Simulation summary

Within rev-vdW-DF2, the reaction Ru(cymene)(tmm)(g) + 9 H2(g) + 3 NH3(g) → Ru(s) + 3 HCN(g) + 11 CH4(g) (cymene: p-cymene, tmm: trimethylenemethane) (remark: this method missed its lab check, putting depositions too far uphill) is found to have an electronic reaction energy of -4.74 eV, a reaction free energy with each gas at 1 bar (200 °C) of -5.51 eV, a reaction free energy with each gas at 1 bar (300 °C) of -5.84 eV and a reaction free energy with each gas at 1 bar (400 °C) of -6.13 eV.
the reaction MoO2Cl2(g) + 3 H2(g) → Mo(s) + 2 HCl(g) + 2 H2O(g) was studied in r2SCAN+rVV10//rev-vdW-DF2 (remark: this method missed its lab check, putting depositions too far uphill), where its electronic reaction energy equals 0.32 eV, its reaction free energy with each gas at 1 bar (200 °C) equals 0.53 eV, its reaction free energy with each gas at 1 bar (300 °C) equals 0.50 eV and its reaction free energy with each gas at 1 bar (400 °C) equals 0.48 eV.